the aqueous oxidation of the Si-Ge bond of SiH2(GeH3)-GeH3 (a cluster model of SiGe) by HO2⁻, no further explicit waters, etchant at 1 mol/L, multistep oxidation by LC-ωPBE-D3(BJ)/SMD//B3LYP-D4 (remark: this method missed its lab check; the change with temperature is unreliable; another path, with a much lower barrier, may be taken instead; with so few waters the barrier may be far off; ωB97M-V's barriers for Ge and SiGe are far above those from measured etch rates) => log10 of the Eyring rate per bond in s⁻¹ (80 °C, 1 mol/L of etchant) 5.5
alpha-gallium nitride, Ga vacancy neighboring substitutional Cd on the Ga site, spin state with total moment 2 μB for defect charge +2 and 1 μB for defect charge +1 by DD-r²SCAN + one-dimensional multiphonon theory with HSE06 coupling (remark: the same atoms are lower as another defect; from an extrapolated curve; such values missed their lab check badly, and real capture can be far faster) => direct multiphonon capture cross-section at 300 K (hole capture at charge +1) 3.2e-18 cm²
monoclinic HfO2(001) on amorphous SiO2, O atom (bonded to 3 Hf at 2.05 to 2.12 Å; 0.3 Å from the defect's centre; 3.1 Å into the monoclinic HfO2 from the interface) at an O vacancy (charge +2; 3.4 Å into the monoclinic HfO2 from the interface) in a stack by r²SCAN ΔSCF on HSE06 geometries (remark: atoms' shifts narrowly missed their lab check; one small model of the interface; atoms move off their sites; the defect has rebonded away from its first site) => core-level O 1s binding-energy shift (relative to the same atom without the defect) 1.34 eV
dissociation of adsorbed HCHO into adsorbed CH2 and O on F-precovered Rh(111) (11.9 F atoms per nm²), 1.01 nm² surface supercell by r²SCAN+rVV10//rev-vdW-DF2 (remark: the same calculation in rev-vdW-DF2 missed its lab check on clean surfaces' barriers; the barrier may be too high, as the path starts above the reactants' lowest state; the layer rearranges into a higher form than its reference, and a lower one may exist; the slab's lower magnetic state isn't used) => activation barrier from the adsorbed reactant 2.93 eV, reverse activation barrier from the separately adsorbed products 1.74 eV, energy of the transition state relative to the gas-phase reactant 1.50 eV, energy of the transition state less that on the clean surface, both relative to the gas 1.75 eV